Computed values

| Formula | System | Functional | Remark | Result |
|---|---|---|---|---|
| clean Ge(111)-(2×2) adatom reconstruction | reaction SiH4(g) → SiH3* + H* (dissociative adsorption; SiH3 goes to the Ge rest atom and H to the Ge adatom) at an adatom and the nearest rest atom (bare Ge and bare Ge), 1.66 nm² slab cell | transition-state theory on RPBE//r²SCAN+rVV10 | r2SCAN+rVV10 missed its lab check on barriers | log10 of the rate of crossing the barrier in s⁻¹ (from the gas at 1 Torr, per free site, 300 °C) -7.9; log10 of the rate of crossing the barrier in s⁻¹ (from the gas at 1 Torr, per free site, 400 °C) -6.3; log10 of the rate of crossing the barrier in s⁻¹ (from the gas at 1 Torr, per free site, 500 °C) -5.2 |
| H-Si(100) surface (2×1, 1 H on each dimer atom) | etch step (*Si)SiBr3 + HBr(g) → *SiH + SiBr4(g) (HBr breaking the last Si-Si back bond; once the site has reacted with 2 HBr), periodic slab with a lateral area of 1.18 nm² | transition-state theory on RPBE//r²SCAN+rVV10 | r2SCAN+rVV10 missed its lab check on barriers; a lower path may exist | log10 of the rate of crossing the barrier in s⁻¹ (from the gas at 1 Torr, per free site, 25 °C) -33.5; log10 of the rate of crossing the barrier in s⁻¹ (from the gas at 1 Torr, per free site, 250 °C) -17.9; log10 of the rate of crossing the barrier in s⁻¹ (from the gas at 1 Torr, per free site, 600 °C) -9.5 |
| a-SiO2 surface, OH coverage 4.1 nm⁻² | etch step (*O)3Si(OH) + HCl(g) → (*O)3SiCl + H2O(g) (HCl replacing OH), at one SiO₄ unit with initial-state Si–O distances of 1.59, 1.61, 1.64 and 1.65 Å, lateral cell area 1.45 nm² | transition-state theory on HSE06-D3(BJ)//r²SCAN+rVV10 | r2SCAN+rVV10 missed its lab check on barriers; a lower path may exist; one patch of a glass that a learned potential made; one site of one small amorphous model; the surface is metastable, as it has a lower form | log10 of the rate of crossing the barrier in s⁻¹ (from the gas at 1 Torr, per free site, 25 °C) -15.0; log10 of the rate of crossing the barrier in s⁻¹ (from the gas at 1 Torr, per free site, 250 °C) -7.5; log10 of the rate of crossing the barrier in s⁻¹ (from the gas at 1 Torr, per free site, 600 °C) -3.4; log10 of the rate constant of crossing the barrier in s⁻¹ (from the adsorbed state, 25 °C) -12.7; log10 of the rate constant of crossing the barrier in s⁻¹ (from the adsorbed state, 250 °C) -1.9; log10 of the rate constant of crossing the barrier in s⁻¹ (from the adsorbed state, 600 °C) 3.9 |
| β-Si3N4(0001) with 6.0 NH2 and 6.0 NH per nm² | etch step (*N)2(*NH)Si(NH2) + HBr(g) → (*N)2(*NH)SiBr + NH3(g) (HBr replacing NH2), 1.50 nm² cell | transition-state theory on r²SCAN+rVV10 | this method missed its lab check on barriers; a higher saddle may lie on the way; the saddle covers only a later part of the step | log10 of the rate of crossing the barrier in s⁻¹ (from the gas at 1 Torr, per free site, 25 °C) -12.2; log10 of the rate of crossing the barrier in s⁻¹ (from the gas at 1 Torr, per free site, 250 °C) -5.8; log10 of the rate of crossing the barrier in s⁻¹ (from the gas at 1 Torr, per free site, 600 °C) -2.4; log10 of the rate constant of crossing the barrier in s⁻¹ (from the start of the path, 25 °C) -19.3; log10 of the rate constant of crossing the barrier in s⁻¹ (from the start of the path, 250 °C) -5.4; log10 of the rate constant of crossing the barrier in s⁻¹ (from the start of the path, 600 °C) 2.1 |
| strained Si0.5Ge0.5(001)-(2×1):H, lattice-matched in plane to Si (−2.0%), with the reaction site excluded from the H coverage | reaction SiH2Cl2(g) → SiH2Cl* + Cl* (dissociative adsorption; SiH2Cl goes to the Ge atom and Cl to the Si atom) at the two atoms of one dimer (bare Si and bare Ge), 2.36 nm² slab cell | transition-state theory on HSE06-D3(BJ)//r²SCAN+rVV10 with a ωB97M-V cluster correction | r2SCAN+rVV10 missed its lab check on barriers; a barrierless path may exist; one random arrangement of the alloy | log10 of the rate of crossing the barrier in s⁻¹ (from the gas at 1 Torr, per free site, 400 °C) 2.5; log10 of the rate of crossing the barrier in s⁻¹ (from the gas at 1 Torr, per free site, 600 °C) 2.3; log10 of the rate of crossing the barrier in s⁻¹ (from the gas at 1 Torr, per free site, 800 °C) 2.1; log10 of the rate of crossing the barrier in s⁻¹ (from the gas at 1 Torr, per free site, 1000 °C) 2.1; log10 of the rate constant of crossing the barrier in s⁻¹ (from the adsorbed state, 400 °C) 9.7; log10 of the rate constant of crossing the barrier in s⁻¹ (from the adsorbed state, 600 °C) 10.2 |
| a-InGaZnO4 slab with a surface OH concentration of 6.9 per nm² | reaction OH* + N2H4 → NHNH2* + H2O (surface group's replacement), periodic cell with a 1.16 nm² cross section | transition-state theory on rev-vdW-DF2//r²SCAN+rVV10 | not checked against measurements; a higher saddle may lie on the way; one patch of a glass that a learned potential made; the barrier may be largely the molecule's release from another site; the products lie above the transition state | log10 of the rate of crossing the barrier in s⁻¹ (from the gas at 1 Torr, per free site, 200 °C) 3.7; log10 of the rate of crossing the barrier in s⁻¹ (from the gas at 1 Torr, per free site, 300 °C) 3.2; log10 of the rate of crossing the barrier in s⁻¹ (from the gas at 1 Torr, per free site, 400 °C) 2.8; log10 of the rate constant of crossing the barrier in s⁻¹ (from the adsorbed state, 100 °C) 1.7; log10 of the rate constant of crossing the barrier in s⁻¹ (from the adsorbed state, 200 °C) 4.0; log10 of the rate constant of crossing the barrier in s⁻¹ (from the adsorbed state, 300 °C) 5.5 |